DFT results

r²SCAN run on RbCoOsP2 in I-4m2 finished: ⟨ε2^inter⟩ (800–2500 nm) = 6.0
r²SCAN run on HfTiPd4Zn2 in P4/mmm finished: stiffness coefficient c11 = 231 GPa, stiffness coefficient c12 = 106 GPa, stiffness coefficient c13 = 159 GPa, stiffness coefficient c33 = 182 GPa, stiffness coefficient c44 = 67.8 GPa, stiffness coefficient c66 = 15.4 GPa